Simulation summary

We ran r2SCAN on Y₃Ir₂Zn [P4/mmm, tetragonal] and found that its energy of formation is -0.75 eV/atom. We ran PBEsol on MgZnO₂ [P4/nmm, tetragonal] (at 2 GPa) and found that its volume is 9.4 Å³/atom. When SrNiCuSi [R3m, rhombohedral] (lattice parameters set to SrNiCuGa values) is calculated with r2SCAN, the density of states within about 0.2 eV of the Fermi level is 0.485 states/eV per atom, the mean Fermi velocity is 5.253 10⁵ m/s, the Drude plasma energy (mean over directions) is 4.769 eV, the Drude plasma energy (in the basal plane) is 5.763 eV, the resistivity times mean free path, ρλ (mean over directions) is 14.57 10⁻¹⁶ Ω m² and the resistivity times mean free path, ρλ (in the basal plane) is 10.14 10⁻¹⁶ Ω m². When CdInGaSe2Te2 [C2] is calculated with LDA, the volume is 28.9 Å³/atom. We ran r2SCAN on YLuNb₂O₈ [Cm, monoclinic] and found that its mean electron mass is 1.22 m_e. When LaPt₄Pd [P6̄m2, hexagonal] is calculated with PET-MAD-S 1.6 (machine-learned potential), the volume is 18.6 Å³/atom. We ran HSE06 on Cs₂ThPbSeS₃ [Pm, monoclinic] and found that its calculated smallest direct gap is 2.752 eV, its shear modulus (Hill average) is 19.68 GPa, its Young's modulus (Hill average) is 49.83 GPa, its Poisson's ratio (Hill average) is 0.266, its longitudinal speed of sound in a polycrystal is 3.346 km/s and its transverse speed of sound in a polycrystal is 1.889 km/s. When LaCd2 [P6/mmm] is calculated with BEEF-vdW, the volume is 27.8 Å³/atom. When KGaSe₂ [C2/c, monoclinic] ((001) biaxial strain, ε = +2.4%) is calculated with r2SCAN, the energy relative to the unstrained cell is 2.617 meV/atom and the mean in-plane stress, positive in tension is 0.538 GPa. We ran r2SCAN on SrCaGe₂Se₄ [P2/m, monoclinic] ((001) biaxial strain, ε = -2.4%) and found that its lattice constant a is 7.050 Å, its lattice constant b is 4.068 Å, its lattice constant c is 7.353 Å, its density is 4.893 g/cm³, its mean distance to the nearest neighbour is 2.875 Å and its shortest distance from Ca to its first shell of neighbours is 2.966 Å. We ran r2SCAN+SOC on Mg₂Pb₃S₅ [R3̄m, rhombohedral] and found that its volume is 22.9 Å³/atom. When PSI [C2/m, monoclinic] is calculated with r2SCAN+D3(BJ), the volume is 26.0 Å³/atom. We ran PBEsol on ZrAuGe₂ [P4/mmm, tetragonal] and found that its energy of formation is -0.47 eV/atom. We ran HSE06+D3(BJ) on 3R-TaSe2 [R3m] (+4.5% shear strain between [1-100] and [11-20]) and found that its lowest optical phonon at the zone centre (negative if imaginary) is 149.8 cm⁻¹. We ran HSE06 on HfSn2O6 [P-31m] (on the lattice of HfPt2O6) and found that its calculated band gap is 5.28 eV. We ran r2SCAN on CdZn₂O₃ [Cmc2₁, orthorhombic] and found that its volume is 13.1 Å³/atom. When NaLiZnS2 [P3m1] is calculated with RPA@r2SCAN, the energy of formation is -1.36 eV/atom. We ran HSE06 on Sn₂Sc₂S₅ [P3̄m1, trigonal] and found that its calculated band gap is 0.39 eV. When AgMg₂AlO₄ [I4̄2m, tetragonal] is calculated with HISS, the mean electron mass is 0.39 m_e. When Hf₂Ni [I4/mcm, tetragonal] is calculated with PBEsol+DMFT, the largest lasting moment of a d shell in the paramagnet is 0.034 μB, the largest instantaneous moment of a d shell is 1.043 μB and the mass enhancement of the quasiparticles is 1.043. We ran PBEsol on Nb₃Mo₂ [I4/mmm, tetragonal] and found that its elastic constant C33 is 378.4 GPa, its elastic constant C44 is 56.19 GPa, its Drude plasma energy (mean over directions) is 7.604 eV, its Drude plasma energy (in the basal plane) is 7.975 eV, its Drude plasma energy (along c) is 6.801 eV and its resistivity times mean free path, ρλ (mean over directions) is 6.684 10⁻¹⁶ Ω m². We ran vdW-DF2 on H₂Pb₂SOI₂ [Cm, monoclinic] and found that its energy of formation is -0.85 eV/atom. We ran PBEsol on W₂Mo₄C₅Si [P3m1, trigonal] and found that its bulk modulus is 343 GPa. We ran RPA@r2SCAN on Ti₂Ru₃P₂ [R3m, rhombohedral] and found that its energy of formation is -0.67 eV/atom.